r²SCAN gives BaLa5Sb6 (C2/m) a lattice constant a of 8.126 Å, a lattice constant b of 14.10 Å, a lattice constant c of 8.138 Å, a density of 5.907 g/cm³, a mean distance to the nearest neighbour of 3.255 Å and a β of the conventional cell of 109.5 °. WC gives the (001) surface of rock-salt YSe (Fm-3m) (5.7 Å film) (remark: doubtful: it includes the strain energy of another functional's geometry) a surface energy of 0.49 J/m². MS0 predicts that S substituting for As in CuAl3As2Se2 (P-4m2) (1 in 8) (remark: doubtful) has a net spin moment of the cell of 0.480 μB and a largest spin moment on one atom of 0.016 μB. HSE06 gives a neutral N vacancy (4-fold site) in Ca5TaN4F2 (Amm2) (36-atom cell) a density of states within about 0.4 eV of the Fermi level of 0.072 states/eV per atom. HSE06 predicts that a (11-20)-oriented film of CaZrP2 (thickness: approx. 9 Å, indexing: ordered cell, substitution: Cd for outermost Ca) has a calculated band gap of 0.25 eV. LDA gives a neutral tungsten-site vacancy (V_W) in Ta2WCN2 (P1, No. 1) (36-atom supercell, elemental reference states) (remark: doubtful: it includes the strain energy of another functional's geometry) a formation energy of 4.39 eV. r²SCAN+D3(BJ) predicts that a free-standing 2D crystal of InAlTe3 (R3m, No. 160) (number of layers: 2) has a cleavage energy of 0.34 J/m². r²SCAN predicts that IrRhCoAl3 (110) (P4mm, No. 99) (8.3 Å thick film) has a surface energy of 2.19 J/m². PET-OMat-S (machine-learned potential) predicts that Fe4Pd4Ni (100) (I4/mmm, No. 139) (8.0 Å thick film) has a surface energy of 1.78 J/m². MACE-MPA-0 (machine-learned potential) gives GdScSb (100) (P4/nmm, No. 129) (8.6 Å thick film) a surface energy of 0.95 J/m². HSE06 predicts that a lead atom occupying a bismuth lattice site (Pb_Bi) in ScTl2BiS4 (P2/m, No. 10) (1 of 4 replaced) (remark: doubtful: it includes the strain energy of another functional's geometry) has a substitution energy of 0.71 eV. PBEsol gives the (11-20) surface of Co4ZnGa3 (R-3m) (8.0 Å film) a work function of 4.94 eV.